HSE06 gives the (110) triclinic Nb2S11Tl4 surface (P-1, #2) (outermost layer TlS3, subsurface Tl, from the bulk band edges) a CBM depth below vacuum of 3.44 eV.
r2SCAN with HSE06 band edges predicts that an iron-for-gallium substitution in tetragonal AgGaGeS4 (I-4, #82) (remark: further charges may be stable) has an acceptor ionization energy (-1/0) of 1.72 eV and a (-1/0) CTL below the CBM of 1.35 eV.
r2SCAN predicts that the (001) surface of Ca2Pd2In (C2/c) (ending in In over Ca and, on the other side, ending in Ca over 2 Pd) has an avg. surface energy γs of 1.05 J/m² and a directionally averaged mean tensile surface stress f of 1.1 N/m.
r2SCAN predicts that a dilute oxygen-for-nitrogen substitution in cubic Cr3NNb3 (Fd-3m, #227) (remark: with a chemical potential of -3.16 eV for the replaced atom) has a solution energy referenced to the solute's elemental chemical potential of -4.25 eV.